{"formula": "a-InGaZnO4 model prepared by cooling at 270 K/ps", "case": "Ga atom (bonded to 4 O; 3.79 Å from the defect) at an O vacancy holding one H (charge -1; as H on metal; the missing O was bonded to 2 In, 1 Ga and 1 Zn; nearest metals Ga at 1.8 Å, Zn at 1.9 Å, In at 2.3 Å, In at 3.5 Å and In at 3.6 Å)", "xc": "DFT-r2SCAN", "remark": "such values missed their lab check; a learned potential made the glass; metals trap two of the electrons, and in HSE06 such forms are almost never as stable as charge +1; includes a lasting rearrangement of the glass", "⁷¹Ga NMR quadrupolar coupling parameter C_Q [MHz]": 15.9, "quadrupolar asymmetry": 0.84}